DFT results

Task: estimate the r2SCAN+rVV10 result for the ligand transfer F* + SiHCl(CH3)2 → H* + SiFCl(CH3)2, which hands H to a top Hf atom (originally bonded to 5 F and 3 O) on fluorinated (-111)-oriented slab of monoclinic HfO$_{2}$ with 18.3 × 10¹⁴ fluorine atoms per cm² (in-plane supercell area: 1.31 nm2) (remark: the product has a lower form; the starting site has a lower form; the surface is metastable, as it has a lower form).
Answer: r(H–Hf) for the newly formed bond, product 1.81 angstrom